{"formula": "Al₃Co₄W", "sg": "I4/mmm, No. 139", "xc": "r2SCAN", "total magnetic moment per atom [μ_B/atom]": 0.38}
{"formula": "Pb₂CaSe₃", "sg": "I4/mmm, No. 139", "xc": "LDA", "formation enthalpy [eV per atom]": -1.12}
{"formula": "SnRu₄Nb₃", "sg": "R3̄m, No. 166", "xc": "HSE06", "remark": "doubtful: the average over energy may be far from the value at the Fermi level itself, and can even change the other way", "D(E) averaged from about 0.2 eV below to about 0.2 eV above E_F [states/eV per atom]": 0.817}
{"formula": "HfIrFeB2", "sg": "I-4m2", "xc": "r2SCAN+rVV10", "formation enthalpy [eV per atom]": -0.55}
{"formula": "Cu₂Ni₂Co₃", "sg": "R3m, No. 160", "case": "at 9 GPa", "xc": "PET-OMat-S (machine-learned potential)", "V/N [Å^3/atom]": 10.6}
{"formula": "C₁₄H₁₆N₂S₆", "sg": "P1̄, No. 2", "case": "at 4 GPa", "xc": "HSE06+D3(BJ)", "calculated direct gap E_g,dir [eV]": 1.764, "hole effective mass (harmonic mean over directions) [m0]": 1.080}
{"formula": "Al₂Au₂Co", "sg": "I4/mmm, No. 139", "xc": "PBEsol", "volumetric mass density [g/cc]": 11.12, "average distance from each atom to its closest neighbor [Å]": 2.711, "cell length a [Å]": 2.853, "c lattice constant [Å]": 18.60, "average Au-site bond length (12 nearest neighbors) [Å]": 2.761}
{"formula": "LaFCl₂", "sg": "R3m, No. 160", "case": "at 4 GPa", "xc": "rev-vdW-DF2", "hole effective mass (harmonic mean over directions) [m0]": 0.891}